Calculated properties

HfMn₂S₆ in P3̄m1 was studied in DFT-r2SCAN (remark: doubtful: it includes the strain energy of another functional's geometry), where its formation energy equals -1.10 eV/atom. SrNiGe₂ in R3̄m was studied in DFT (LDA) (remark: doubtful: it includes the strain energy of another functional's geometry), where its formation energy equals -0.57 eV/atom. Within MS-PBEl, ZrBiSe in Immm is found to have a formation energy of -0.78 eV/atom. NaInTe₂ in I4̄2d was studied in DFT-HSE06, where its formation energy equals -0.73 eV/atom. Within DFT-r2SCAN, Ta₂TiGeSi₅ in C2 is found to have a formation energy of -0.45 eV/atom. SrZn₃Al in I4mm was studied in PET-OMat-S (machine-learned potential), where its formation energy equals -0.22 eV/atom. Within DFT-PBEsol, MgCo₄Te₂Se₃ in P1 is found to have a formation energy of -0.20 eV/atom. Mg₂CdSe₃ in Cc was studied in DFT-r2SCAN, where its formation energy equals -1.23 eV/atom.